compound, space group, system, theory, result, experiment
rhombohedral Sb3Se2, "R-3m, No. 166", -, r²SCAN+D3(BJ), lattice parameter along the a axis 4.076 Å; unit-cell parameter c 28.89 Å, -
MgS2O7, P-1, "V substituting for S (4-fold site), 1 in 8", HSE06, lattice parameter along the a axis 4.988 Å; length of lattice vector b 7.010 Å; unit-cell parameter c 8.457 Å; ⟨d⟩ from the doped site to its 4 NNs 1.706 Å; lattice volume change on a per-atom basis 3.451 %, -
tetragonal Mg3TiRh4, "P4/mmm, No. 123", "substitutional Fe impurity at the Rh site, 1 of 16 replaced", r²SCAN, lattice parameter along the a axis 4.343 Å; unit-cell parameter c 6.209 Å; ⟨d⟩ from the doped site to its 14 NNs 2.849 Å; lattice volume change on a per-atom basis 0.300 %, -
tetragonal LiVN2, "I-42d, No. 122", "substitutional Sn impurity at the vanadium site, 1 of 10 replaced", r²SCAN, lattice parameter along the a axis 4.646 Å; unit-cell parameter c 8.511 Å; ⟨d⟩ from the doped site to its 4 NNs 2.039 Å; lattice volume change on a per-atom basis 2.138 %, -
tetragonal TiNbAl2, "P4/mmm, No. 123", -, r²SCAN, lattice parameter along the a axis 2.821 Å; unit-cell parameter c 24.74 Å; ρ_calc 4.929 g/cm3; mean nearest-neighbour distance 2.821 Å; avg. distance from Nb to its 12 NNs 2.869 Å, -
monoclinic Cd2ZnSSe2, "Pm, No. 6", "substitutional I impurity at the Se site (site 3 of 4), 1 of 8 replaced", r²SCAN, lattice parameter along the a axis 7.368 Å; length of lattice vector b 4.162 Å; unit-cell parameter c 10.29 Å; ⟨d⟩ from the doped site to its 4 NNs 2.961 Å; lattice volume change on a per-atom basis 3.548 %, -
monoclinic ordered Cd1.5Zn0.5SnO4, "Pm, No. 6", -, r²SCAN, lattice parameter along the a axis 5.454 Å; length of lattice vector b 3.163 Å; unit-cell parameter c 9.952 Å, -
wurtzite GaN, -, -, r²SCAN, lattice parameter along the a axis 3.183 Å; unit-cell parameter c 5.184 Å, "a = 3.189, c = 5.186 Å (wurtzite, single crystal, 5e+19 carriers per cm³, 298 K, platelets grown at high pressure, high free-electron concentration, X-ray diffraction)"
monoclinic MgSn4Te5, "C2/m, No. 12", "substitutional Bi impurity at the Sn site (site 2 of 2), 1 of 12 replaced", PBEsol, lattice parameter along the a axis 7.628 Å; length of lattice vector b 4.416 Å; unit-cell parameter c 18.16 Å; ⟨d⟩ from the doped site to its 6 NNs 3.153 Å; lattice volume change on a per-atom basis 0.489 %, -
monoclinic GaIn3N3As, "Pm, No. 6", -, r²SCAN+rVV10, lattice parameter along the a axis 5.902 Å; length of lattice vector b 3.549 Å; unit-cell parameter c 6.452 Å; ρ_calc 6.532 g/cm3; mean nearest-neighbour distance 2.129 Å; avg. distance from Ga to its 3 NNs 2.019 Å, -
monoclinic ZrO2, "P2_1/c, No. 14", "substitutional Lu impurity at the Zr site, 25% Lu-doped", r²SCAN, lattice parameter along the a axis 5.286 Å; length of lattice vector b 5.237 Å; unit-cell parameter c 5.343 Å; ⟨d⟩ from the doped site to its 7 NNs 2.238 Å; lattice volume change on a per-atom basis 2.835 %, -
hexagonal Mg2Ga, "P-62c, No. 190", "substitutional Sn impurity at the Mg site (13-fold site), 4.17% Sn-doped", PBEsol, lattice parameter along the a axis 7.843 Å; unit-cell parameter c 6.689 Å; ⟨d⟩ from the doped site to its 13 NNs 3.139 Å; lattice volume change on a per-atom basis 0.345 %, -
tetragonal MgPt2Ga, "I4/mmm, No. 139", "substitutional Zn impurity at the Mg site, 1 of 8 replaced", r²SCAN, lattice parameter along the a axis 4.055 Å; unit-cell parameter c 7.230 Å; ⟨d⟩ from the doped site to its 12 NNs 2.749 Å; lattice volume change on a per-atom basis -0.461 %, -
tetragonal BaMg2AgGe, "I4mm, No. 107", -, r²SCAN, lattice parameter along the a axis 4.587 Å; unit-cell parameter c 12.12 Å, -
orthorhombic Nb5Si3, "Fmmm, No. 69", "substitutional Pd impurity at the Si site (9-fold site), 1 of 12 replaced", r²SCAN, lattice parameter along the a axis 9.347 Å; length of lattice vector b 9.322 Å; unit-cell parameter c 11.93 Å; ⟨d⟩ from the doped site to its 9 NNs 2.652 Å; lattice volume change on a per-atom basis 0.906 %, -
VOF2, Pnn2, -, r²SCAN, lattice parameter along the a axis 5.380 Å; length of lattice vector b 7.380 Å; unit-cell parameter c 5.180 Å, -
Nb2WSi3C6, P3m1, "Sn substituting for C (site 1 of 6), 1 in 24", r²SCAN, lattice parameter along the a axis 3.241 Å; unit-cell parameter c 16.50 Å; ⟨d⟩ from the doped site to its 4 NNs 2.349 Å; lattice volume change on a per-atom basis 4.251 %, -
triclinic CuSbS2, "P-1, No. 2", "substitutional Co impurity at the Cu site (2-fold site), 1 of 8 replaced", r²SCAN, lattice parameter along the a axis 4.910 Å; length of lattice vector b 6.407 Å; unit-cell parameter c 12.14 Å; ⟨d⟩ from the doped site to its 2 NNs 2.238 Å; lattice volume change on a per-atom basis -3.269 %, -
tetragonal Sc2IrPd3Si4, "P-4m2, No. 115", -, r²SCAN, lattice parameter along the a axis 3.903 Å; unit-cell parameter c 10.45 Å, -
cubic CoPt3, "Pm-3m, No. 221", "substitutional Ta impurity at the Co site, 1 of 8 replaced", r²SCAN, lattice parameter along the a axis 3.885 Å; ⟨d⟩ from the doped site to its 12 NNs 2.756 Å; lattice volume change on a per-atom basis 1.142 %, -
Ta4V3, P6/mmm, -, r²SCAN, lattice parameter along the a axis 4.968 Å; unit-cell parameter c 5.291 Å, -
trigonal Ba3Cu4P4, "P-3m1, No. 164", "substitutional Sr impurity at the Ba site (site 2 of 2), 1 of 9 replaced", r²SCAN, lattice parameter along the a axis 4.081 Å; unit-cell parameter c 16.55 Å; ⟨d⟩ from the doped site to its 12 NNs 3.322 Å; lattice volume change on a per-atom basis -0.974 %, -
α-GeSe, "Pnma, No. 62", "substitutional Rh impurity at the Ge site, 1 of 16 replaced", rVV10, lattice parameter along the a axis 10.84 Å; length of lattice vector b 3.878 Å; unit-cell parameter c 4.658 Å; ⟨d⟩ from the doped site to its 3 NNs 2.567 Å; lattice volume change on a per-atom basis -2.480 %, -
monoclinic Mg9LaY2, "C2/m, No. 12", -, r²SCAN, lattice parameter along the a axis 10.51 Å; length of lattice vector b 6.066 Å; unit-cell parameter c 10.45 Å, -
monoclinic AcYTl2Se4, "P2/m, No. 10", -, r²SCAN, lattice parameter along the a axis 7.584 Å; length of lattice vector b 4.366 Å; unit-cell parameter c 8.107 Å, -
monoclinic Ge5Si, "C2/m, No. 12", "substitutional P impurity at the Si site, 1 of 6 replaced", r²SCAN, lattice parameter along the a axis 13.22 Å; length of lattice vector b 3.992 Å; unit-cell parameter c 11.28 Å; ⟨d⟩ from the doped site to its 4 NNs 2.430 Å; lattice volume change on a per-atom basis 0.723 %, -
L12 TiPd3, Pm-3m, "As substituting for Pd, 1 in 24", r²SCAN, lattice parameter along the a axis 3.904 Å; ⟨d⟩ from the doped site to its 12 NNs 2.790 Å; lattice volume change on a per-atom basis 0.816 %, -
orthorhombic PtNi2Cu3Al6, "Fmm2, No. 42", "substitutional Fe impurity at the Al site (next to 6 Al, 2 Cu, 4 Ni and 2 Pt), 1 of 12 replaced", r²SCAN, lattice parameter along the a axis 5.910 Å; length of lattice vector b 5.917 Å; unit-cell parameter c 17.49 Å; ⟨d⟩ from the doped site to its 14 NNs 2.717 Å; lattice volume change on a per-atom basis -0.254 %, -
L12 Ni3Fe, "Pm-3m, No. 221", "substitutional Mn impurity at the Ni site, 1 of 24 replaced", r²SCAN, lattice parameter along the a axis 3.527 Å; ⟨d⟩ from the doped site to its 12 NNs 2.526 Å; lattice volume change on a per-atom basis 1.081 %, -
tetragonal BaMgGaSn2, "I-4m2, No. 119", -, r²SCAN, lattice parameter along the a axis 4.739 Å; unit-cell parameter c 12.73 Å; ρ_calc 5.445 g/cm3; mean nearest-neighbour distance 3.047 Å; min. internuclear distance 2.888 Å, -
tetragonal PtPd2Ni9, "P4/mmm, No. 123", "substitutional Zn impurity at the Pt site, 1 of 4 replaced", r²SCAN, lattice parameter along the a axis 3.607 Å; unit-cell parameter c 10.82 Å; ⟨d⟩ from the doped site to its 12 NNs 2.529 Å; lattice volume change on a per-atom basis -0.484 %, -
TiCl2, -, "substitutional vanadium impurity at the Ti site in a sheet, 1 of 12 replaced", r²SCAN, lattice parameter along the a axis 3.321 Å; thickness between the outermost atoms 3.176 Å; ⟨d⟩ from the doped site to its 6 NNs 2.466 Å; areal strain based on area per atom 3.469 %, -